First-principles data

At the PBEsol level, Nb at the Ti position (Nb_Ti) (site 3 of 4) in TiSiC2 (P3m1) (site fraction 1/12) shows an a-axis length of 3.204 Å, a length of lattice vector c of 20.93 Å, a mean distance between the dopant and its 4 nearest neighbours of 2.025 Å and a relative variation of the volume per atom of 0.460 %. At the r2SCAN level, a (0 0 1)-oriented surface of osbornite (titanium mononitride) (10.5 Å thick film) shows an electronic density of states near the Fermi level (within about 0.2 eV) of 0.410 states/eV per atom. At the r2SCAN level, a neutral C interstitial defect (C_i) in YNbSi4 (Amm2) (relative to the pure elements, supercell of 30 atoms) (remark: doubtful: it includes the strain energy of another functional's geometry) shows an energy of formation of 3.03 eV. At the SevenNet-0 (machine-learned potential) level, Ni2GeSi (P21/m) shows a lowest zone-centre optic mode frequency (negative when imaginary) of 90.40 1/cm. At the PBE level, W (Im-3m) shows an electronic density of states near the Fermi level (within about 0.4 eV) of 0.461 states/eV per atom. At the WC level, Hf2W3Ti3Si8 (Pmm2) shows an electronic density of states near the Fermi level (within about 0.4 eV) of 0.533 states/eV per atom. At the r2SCAN+D3(BJ) level, an ultrathin sheet of TiPtSe2Te2 (Pm) (1L) shows an electronic density of states near the Fermi level (within about 0.2 eV) of 0.258 states/eV per atom. In experiments on SiO2 (amorphous), the mean surface energy is 0.27 J/m² (surface enthalpy). At the LDA level, the (100) surface of stishovite (SiO2) (P42/mnm) (10.6 Å film) shows an E_surf of 1.74 J m⁻². At the PBE level, a (100) film of NiPt (about 9 Å thick ({111} on the underlying cubic axes)) shows an a-axis length of 2.725 Å, a b-axis lattice constant of 4.530 Å, a mean nearest-neighbour (NN) spacing of 2.600 Å and a thickness excluding van der Waals radii of 6.606 Å. At the r2SCAN+D3(BJ) level, an ultrathin sheet of Bi2Sb4Te9 (Cm) (2L) (remark: doubtful) shows an ionization potential of 5.02 eV. At the MACE-MPA-0+D3(BJ) (machine-learned potential) level, HfSnS2Se2 (Pm) shows a lowest zone-centre optic mode frequency (negative when imaginary) of 55.39 1/cm. At the PBEsol level, MgCd (Pmma) shows an electronic density of states near the Fermi level (within about 0.2 eV) of 0.345 states/eV per atom. At the PBEsol level, As at the Se position (As_Se) (next to 1 Hg and 3 Mg) in HgMg3S2Se2 (P3m1) (As doping level: 12.5%) (remark: doubtful: the moment doesn't fit the electron count, so bands are partly filled on this k-mesh) shows a net magnetic moment of the simulation cell (spin only) of 0.778 Bohr magnetons and a highest spin magnetic moment among all atomic sites of 0.213 Bohr magnetons. According to PBE, a (1 0 0)-oriented surface of yttrium tetraboride (YB4) (P4/mbm) (3.5 Å thick film) has an electronic density of states near the Fermi level (within about 0.2 eV) of 0.325 states/eV per atom. At the HSE06@PBE level, a Ba2PCl(11-20) slab (R-3m) (9.2 Å thick film) shows a theoretical band gap of 1.83 eV. According to r2SCAN, Hf at the Ta position (Hf_Ta) in TiTaSi2 (P-6m2) (site fraction 1/9) has an electronic density of states near the Fermi level (within about 0.4 eV) of 0.456 states/eV per atom. According to PBEsol, a h-TiAl2(0 1 0) slab (18.1 Å thick film) has an E_vac − E_F of 4.33 eV. According to PBE, P at the N position (P_N) in Ti2CN (I41/amd) (site fraction 1/8) has an electronic density of states near the Fermi level (within about 0.4 eV) of 0.320 states/eV per atom. At the PET-MAD-S 1.6 (machine-learned potential) level, the (010) surface of ZrTiNbN3 (Imm2) (8.8 Å film) shows an E_surf of 1.15 J m⁻². At the optB88-vdW level, a neutral Al vacancy (site 1 of 3) in WAl5 (P6322) (48-atom cell) shows an electronic density of states near the Fermi level (within about 0.4 eV) of 0.220 states/eV per atom. At the PBE+D3(BJ) level, Bi at the Te position (Bi_Te) (site 6 of 8) in W3MoTe8 (Pm) (Bi doping level: 6.25%) shows an electronic density of states near the Fermi level (within about 0.4 eV) of 0.324 states/eV per atom. According to PET-OMAD-S (machine-learned potential), the (11-20) surface of InGa2Al2Sb5 (R3m) (8.8 Å film) has an E_surf of 0.51 J m⁻². At the revPBE level, a Pd2Au(0 0 1) slab (Cmcm) (9.9 Å thick film) (remark: doubtful: it includes the strain energy of another functional's geometry) shows an E_surf of 1.21 J m⁻². According to PBE, In2Ga2AsSb3 (Amm2) (remark: doubtful: it includes the strain energy of another functional's geometry) has an E_form of -0.13 eV atom⁻¹.